First-principles data

formula, space group, case, method, remark, result
monoclinic HfO2, P21/c, "C on O's site next to Sr on Hf's site, charge +2, at a 3-fold site of O, C1 symmetry, local vibrational mode: the highest of 3, mainly a stretch of O-C", PBEsol at r2SCAN's lattice, "its lab check passed, but had no case like this", harmonic frequency 1290 cm^-1
OH-terminated amorphous SiO2 (4.1 OH nm⁻²), -, "band of the O-H stretch of hydrogen-bonded OH bonded to Si (the 3rd highest in wavenumber of 3 such; one mode per cell) at the reacting site after the step O-H* + SiMe3(NMe2) → O-SiMe2(NMe2)* + CH4, cell area 1.5 nm²", rev-vdW-DF2, "such values missed their lab check in r2SCAN+rVV10; one small patch, and a learned potential made the glass; the product may have lower forms", harmonic vibrational frequency 2176 cm^-1
zinc-blende SiC, -, "nitrogen in an interstitial position, 3C polytype, charge +2, C2v symmetry, local vibrational mode: the only one, mainly a stretch of C-N", RPBE at r2SCAN's lattice, -, harmonic frequency 1495 cm^-1
H-passivated Si(001)-2×1, -, "band of the rock of SiH2 bonded to two Si (the lower in wavenumber of 2 such; one mode per cell) at the reacting site before the step H* + H* → H2(g) (with one atom from each of two neighbouring top atoms that aren't dimerised (SiH-H and SiH-H); each site atom also has an outer H), cell area 2.4 nm²", r2SCAN+rVV10, "less sure, as it couples to atoms that were held", harmonic vibrational frequency 381 cm^-1; harmonic frequency ω of the deuterated analog (D for H) 302 cm^-1
"Ge(100)-(2×1), with one OH and one H on each dimer, and every OH on the same side of the row", -, "band of the O-H stretch of OH bonded to Ge (4 modes per cell) at the reacting site before the step O-H* + HfCl4 → O-HfCl3* + HCl, 1.3 nm² cell", r2SCAN+rVV10, -, intensity-weighted harmonic frequency ΣI_iω_i/ΣI_i 3756 cm^-1; fundamental frequency in the Morse oscillator model 3568 cm^-1; harmonic frequency ω of the deuterated analog (D for H) 2735 cm^-1
β-Si3N4, -, "hydrogen in an interstitial position complexed with a nitrogen monovacancy, charge -3, Cs symmetry, local vibrational mode: the highest of 2, mainly a stretch of Si-H", RPBE at r2SCAN's lattice, -, harmonic frequency 1699 cm^-1
gallium nitride GaN, -, "phosphorus substituting for nitrogen complexed with arsenic substituting for nitrogen, charge +2, C1 symmetry, local vibrational mode: the highest of 2, in a phonon gap", r²SCAN, "its lab check passed, but had no case like this", harmonic frequency 462 cm^-1